Calculated properties

At the DFT-PBEsol level, the band of the antisymmetric C-H stretch of CH3 bonded to N (the lower in wavenumber of 2 such; 3 modes per cell) at the reacting site after the step N-H* + Hf(NEtMe)4 → N-Hf(NEtMe)3* + HNEtMe on α-cristobalite SiO₂(101) at a coverage of 4.9 NH₂ nm⁻² (in-plane cell area of 1.6 nm²) (remark: not checked against measurements; one of several forms of this termination; the product may have lower forms; rough, from few k-points) shows a per-cell infrared absorption intensity summed over x and y in the surface plane of 130 km/mol.
At the r2SCAN-D4//ωB97X-V level, gaseous Ru(C6H6) (remark: the singlet is spin-contaminated, so the true gap may be twice this) shows a singlet energy relative to the triplet of 37.4 kJ/mol.
At the CCSD(T)//ωB97X-D3(BJ) level, gaseous MnO(OH)2 (name: dihydroxooxomanganese) (remark: not checked against measurements; spin-contaminated) shows an ionization energy without geometry relaxation of 10.05 eV, a vertical electron affinity (VEA) of 1.34 eV and an adiabatic electron affinity (AEA) of 2.23 eV.
According to HSE06 (relaxed in HSE06), the +2 charge state of the peroxide created when holes self-trap in amorphous 2:1:3 In-Ga-Zn oxide (on atoms within a few Å of an O site at the VBM, initial bond lengths O–Zn 1.93, 1.95, 2.00 Å and O–In 2.52 Å) (remark: a learned potential made the glass; not checked against measurements, and a related check on crystals missed; one site in one model) has an effective U of the defect of -0.61 eV.
According to ωB97X-D3(BJ), gaseous Se(OEt)2⁺ (doublet, cation of: diethoxoselenium) has a center-to-ligand d_min(Se–O) of 1.688 Å, a maximum centre-to-ligand Se–O distance of 1.710 Å and an oxygen–selenium–oxygen angle of 100 °.
At the LAK on r2SCAN geometries level, an O atom (bonded to 1 In, 1 Ga and 1 Zn at 1.80 to 2.06 Å) in amorphous InGaZnO4 of low density (4.75 g/cm³) (defect-free, quenched sample 4) (remark: such values missed their lab check; a learned potential made the glass) shows a ¹⁷O quadrupolar coupling constant C_Q of 3.97 MHz.
At the DFT-HSE06 level, Zr_Y in rhombohedral yttrium oxyfluoride (space group R3̄m, no. 166) (remark: less sure for a partly filled d or f shell; the host's gap may be too narrow; this method missed its lab check) shows a (+1/0) charge transition level above the VBM of 5.57 eV and a (+1/0) charge transition level below the CBM of 1.06 eV.
According to r2SCAN-D4//ωB97X-D3(BJ), the gas-phase dissociative electron attachment e⁻ + TaH → Ta + H⁻ (remark: not checked against measurements; a ground state's spin is unsure; an atom's spin-orbit lowering may be too small) has an E_th (thermochemical, 0 K) of 1.94 eV.
According to r2SCAN + spin-orbit coupling, Mo2IrB2 (space group Pnnm) (r2SCAN structure, axes c < a < b) has a ballistic conductance per unit area across the (111) plane of 0.429 ×10¹⁵ S/m².
According to r2SCAN-D4//ωB97X-D3(BJ), the gas-phase ion-pair formation e⁻ + MeC≡CMe → CH3CCCH2⁺ + H⁻ + e⁻ (parent molecule: 2-butyne) (remark: not checked against measurements) has an E_th (thermochemical, 0 K) of 10.77 eV.
At the RPBE ΔSCF on r2SCAN+rVV10 geometries level, an O atom (in C5CrO5; bonded to C; one of 3 alike) of reacted Cr(CO)6 (split into C5CrO5 (on Ru) and CO (on Ru)) on (2×2)-O/Ru(0001) (0.25 ML, hcp hollow) (θ = 0.99 nm⁻²) (remark: not checked against measurements; other products may be lower) shows a chemical shift of the oxygen 1s binding energy relative to oxygen bonded to carbon in Cr(CO)₆ vapour, corrected by adding the work function of the adsorbate-free surface of -2.36 eV.
According to DD-PBE0 on HSE06 geometries, a nearest-neighbor N_C–Vac_Si pair in 4H-silicon carbide (4H polytype, charge -2, spin 1/2, on the hexagonal site of C and the quasi-cubic site of Si, about C1 symmetry, nucleus: C with 3 Si at 1.78 Å, 3.38 Å from the atom with the most spin) has a ¹³C isotropic hyperfine parameter a_iso of 17.1 MHz, a dipolar ¹³C hyperfine coupling constant T (A∥ = a_iso + 2T) of 7.14 MHz and a N↑ − N↓ in the atom's Voronoi cell of 0.076 electrons.
At the DFT-HSE06 level, cation–anion co-doped tetragonal Hf₀.₅Zr₀.₅O₂ (P42/nmc) with Nb on 6.25% of cation sites and N on 3.12% of anion sites (stress-free, Hf₁₅Zr₁₅Nb₂O₆₂N₂ SQS supercell, one configuration) (remark: the same calculation in r2SCAN+rVV10 missed its lab check; functionals disagree widely) shows an average clamped static dielectric constant of 55.9, a lowest principal static dielectric constant at constant strain of 18.8, an intermediate principal static dielectric constant at constant strain of 68.8 and a maximum principal value of the clamped static dielectric tensor (constant strain) of 80.1.
According to RPBE//rev-vdW-DF2, the reaction of adsorbed Cp with adsorbed atomic O to form adsorbed cyclo[CCHCHCHCH] and adsorbed OH on W(110) has a reaction barrier referenced to the separately adsorbed reactants of 1.51 eV.
At the LAK on r2SCAN geometries level, a Zn atom (neighbours O at 1.92, 1.97, 2.00 and 2.02 Å; nearest metal Zn at 3.08 Å; 4.44 Å from the defect) at an O vacancy (charge +1; the missing O was bonded to 2 Ga and 1 Zn; nearest metals Ga at 1.9 Å, Zn at 2.3 Å, Ga at 2.4 Å, Ga at 2.9 Å and Ga at 3.3 Å) in amorphous Ga-Zn-O with Ga:Zn = 2:1 (remark: a learned potential made the glass; this form is never the stable one in HSE06) shows a local s spin magnetization inside the PAW sphere of 0.005 electrons, a p-orbital spin population in the atom's PAW sphere of 0.003 electrons and a d-orbital spin population in the atom's PAW sphere of 0.002 electrons.
At the ωB97M-V/SMD//B3LYP-D4 level, Si-H scission by OH⁻ (aq., SiH₂(GeH₃)-H cluster for SiGe) (microsolvated by 3 extra waters, 1 mol/L etchant, associative route) (remark: this method missed its lab check) shows an E_el(reactant complex) − E_el(separated reactants) of -20.1 kJ/mol, an E_el(TS1, Si-O formation) − E_el(separated reactants) of -12.2 kJ/mol, an electronic energy of INT1 (adduct) relative to the isolated reactants of -37.7 kJ/mol, an electronic energy ΔE of the second TS (rupture of the Si–H bond) measured from the separated reactants of 9.6 kJ/mol, an E_elec rel. to isolated reactants (2nd intermediate, bond broken, new group on centre) of 0.8 kJ/mol and a relative electronic energy of TS3 (H transfer, separated reactants set to zero) of 3.9 kJ/mol.